First-principles data

At the r²SCAN+rVV10 level, butyltrihydroxysilane adsorbed on a-Si3N4 with 4.3 NH2/nm² and 4.3 NH/nm² (1.16 nm² cell) (remark: one patch of a glass that a learned potential made; the slab has a lower form) shows a closest H···N contact, H of the molecule to N of the surface of 1.81 Å, a closest O···H contact, O of the molecule to H of the surface of 2.09 Å, a Δd_max(O–H)/d_0 upon adsorption of 4 % and a q_Bader of the adsorbed molecule of -0.10 e.